compound & method & remark & result \\
\hline
1L MoS$_2$ on an Y(0001) electrode & r2SCAN+rVV10 with HSE06 band edges & this method failed a lab check: a barrier's change between two contacts, against spectra & Schottky barrier height for electrons 0.536 eV; Schottky barrier height for holes 1.542 eV \\
a-Zn$_{0.7}$Al$_{0.3}$O$_{1.15}$/GaN & DFT-r2SCAN & a learned potential made the glass & insulator mass density ρ 4.321 g cm⁻³; electronic dielectric constant of the gate insulator 3.267 \\
F-43m AlSb(110) on I-42d AgInSe2(110), fit 2 & DFT-HSE06 & not checked against measurements & valence band offset of AlSb with respect to AgInSe$_2$ 0.93 eV; conduction band offset of AlSb with respect to AgInSe$_2$ 1.60 eV \\
P63mc GaN(11-20) on R-3m Bi2Te3(0001) & r2SCAN+rVV10 with dielectric-dependent hybrid r2SCAN band edges & this method missed its lab check & conduction band offset of GaN with respect to Bi$_2$Te$_3$ 2.52 eV \\
β-(In$_{0.25}$Ga$_{0.75}$)$_2$O$_3$/β-Al$_{0.75}$In$_{0.5}$Ga$_{0.75}$O$_3$ heterojunction (substrate: β-Al$_{0.75}$In$_{0.5}$Ga$_{0.75}$O$_3$(001)) & a dielectric-dependent hybrid + spin-orbit coupling & - & conduction band offset of β-Al0.75In0.5Ga0.75O3 with respect to β-(In0.25Ga0.75)2O3 0.361 eV; theoretical energy gap of β-(In0.25Ga0.75)2O3 4.558 eV; theoretical energy gap of β-Al$_{0.75}$In$_{0.5}$Ga$_{0.75}$O$_3$ 4.942 eV \\
Pm$\bar{3}$m SrMg(110) on a F$\bar{4}$3m ZnTe(110) substrate & r2SCAN+rVV10 & this method failed a lab check: work of separation & work of separation (WoS) 1.30 J/m2 \\
Fd$\bar{3}$m MgAl$_2$O$_4$(100) on a P4/mmm TiAl(110) substrate & r2SCAN+rVV10 & an idealized interface; this method failed its lab check & relaxed-ion interfacial 1/C 0.4 m²/F; added EOT (electronic + ionic response) 0.2 Å \\
R3m RbIO3(11-20) on C2/m HgCdO2(100) & r2SCAN+rVV10 with HSE06 band edges & - & valence band offset of RbIO$_3$ with respect to HgCdO$_2$ -0.82 eV; conduction band offset of RbIO$_3$ with respect to HgCdO$_2$ 0.92 eV \\
Fd$\bar{3}$m LaRu$_2$(111) on a P$\bar{4}$m2 HgCdTe$_2$(001) [zincblende (100)] substrate & r2SCAN+rVV10 & this method failed a lab check: work of separation & work of separation (WoS) 1.88 J/m2 \\
Zn in contact with 6H-SiC(000$\bar{1}$) & r2SCAN with HSE06 band edges & this method failed its lab check & Schottky barrier height for electrons 2.52 eV; Schottky barrier height for holes 0.39 eV \\
Fm-3m Pd(100) on Im-3 IrAs3(100) & r2SCAN+rVV10 & this method failed a lab check: work of separation & work of separation (WoS) 3.31 J/m2 \\
Zr$_2$Ag in contact with InAs(100) & DFT-r2SCAN & - & interfacial energy σ -0.81 J/m2 \\
Cu(111)/HfC(001) (rock salt structure) stack & r2SCAN+rVV10 & - & interfacial cleavage energy 2.44 J/m2; min(W$_{sep}$, 2γ_metal) 2.44 J/m2; equilibrium wetting angle θ$_{eq}$ 72 deg; interface spacing 2.15 Å \\
a-SiO$_{1.71}$N$_{0.19}$/1L MoS$_2$ & r2SCAN with hybrid band edges & a learned potential made the glass; this method failed its lab check & conduction-band offset ΔE$_c$ (SiO1.71N0.19 relative to MoS2) 3.28 eV; valence-band offset ΔE$_v$ (hole barrier) 3.178 eV \\
C2/m Ni$_3$Sn$_4$(100) on a R$\bar{3}$c Ga$_2$O$_3$(01$\bar{1}$2) substrate & r2SCAN+rVV10 with HSE06 band edges & this method failed a lab check: a barrier's change between two metals on one substrate & Schottky barrier height for electrons 1.03 eV; Schottky barrier height for holes 3.60 eV \\
largely disordered AlHf/a-ZrO$_2$ interface, interfacial oxygen 7 nm⁻² & DFT-r2SCAN & a learned potential made the glass; this method failed its lab check & Φ$_m$,eff 3.547 eV \\
largely disordered AgNi/a-ZrO$_2$ interface, interfacial oxygen 7 nm⁻² & DFT-r2SCAN & a learned potential made the glass; this method failed its lab check & Φ$_m$,eff 5.788 eV \\
Pm$\bar{3}$m LaSn$_3$(110) on a Pnma P$_2$O$_5$(100) substrate & r2SCAN+rVV10 & this method failed a lab check: work of separation & work of separation (WoS) 0.45 J/m2 \\
I$\bar{4}$2d CuInS$_2$(101)/I$\bar{4}$2d ZnSnP$_2$(101) junction, lattice match 2 & r2SCAN+rVV10 with HSE06 band edges & this method missed its lab check & valence band offset of CuInS$_2$ with respect to ZnSnP$_2$ -0.45 eV; conduction band offset of CuInS$_2$ with respect to ZnSnP$_2$ -0.98 eV \\
R3m InSe(0001)/R$\bar{3}$m GaGeTe(0001) junction & r2SCAN+rVV10 with HSE06 band edges & - & valence band offset of InSe with respect to GaGeTe -0.93 eV; conduction band offset of InSe with respect to GaGeTe -0.61 eV \\
GdSi$_2$ in contact with Si(100), with Zr segregated at the interface & r2SCAN with HSE06 band edges & this method failed its lab check; 4f levels left out & Schottky barrier height for electrons 0.40 eV; Schottky barrier height for holes 0.72 eV \\
P4$_2$/mnm TiO$_2$(100)/Fm$\bar{3}$m KH(100) junction & r2SCAN+rVV10 with HSE06 band edges & - & valence band offset of TiO$_2$ with respect to KH -2.48 eV; conduction band offset of TiO$_2$ with respect to KH -3.61 eV \\
TiAl on SiGe(110) & DFT-r2SCAN & - & interfacial energy σ 0.43 J/m2 \\
Fm$\bar{3}$m PbSe(100) on a F$\bar{4}$3m CdTe(100) substrate & r2SCAN+rVV10 & - & work of separation (WoS) 0.45 J/m2; shortest distance across the interface 2.77 Å; interface dipole -0.70 eV \\
Au(001)/Sr-terminated SrHfO$_3$(101) (orthorhombic perovskite structure) stack & r2SCAN+rVV10 & - & interface spacing 2.61 Å \\
Cmcm TiSi$_2$(010) on a Cm InGa$_3$N$_4$(010) [wurtzite (11-20)] substrate & r2SCAN+rVV10 & this method failed a lab check: work of separation & work of separation (WoS) 2.06 J/m2 \\
Fm$\bar{3}$m KBr(110) on a P2$_1$/m V$_2$O$_5$(001) substrate & r2SCAN+rVV10 & - & work of separation (WoS) 0.24 J/m2; shortest distance across the interface 2.61 Å; interface dipole -1.18 eV \\
Pm$\bar{3}$m LaPb$_3$(111) on a Fm$\bar{3}$m Li$_2$S(111) substrate & r2SCAN+rVV10 & this method failed a lab check: work of separation & work of separation (WoS) 0.53 J/m2 \\
Mg0.0625Zn0.9375O/Mg0.25Zn0.75O on Mg0.0625Zn0.9375O(0001) & HSE06 + spin-orbit coupling & this method failed a lab check: barrier for holes & valence band offset of Mg$_{0.0625}$Zn$_{0.9375}$O with respect to Mg$_{0.25}$Zn$_{0.75}$O 0.169 eV \\
Ti$_3$Ni/a-HfO$_2$ interface & DFT-r2SCAN & a learned potential made the glass; this method failed a lab check: effective work function on HfO₂ & Φ$_m$,eff 3.560 eV \\
Al$_3$Sc(111)/Ta-terminated TaN(0001) (ε-TaN structure) stack & r2SCAN+rVV10 & - & interface spacing 2.12 Å \\
RuZn$_3$ in contact with α-Ga$_2$O$_3$(0001) & r2SCAN with HSE06 band edges & this method failed its lab check & Schottky barrier height for electrons 1.04 eV; Schottky barrier height for holes 3.58 eV \\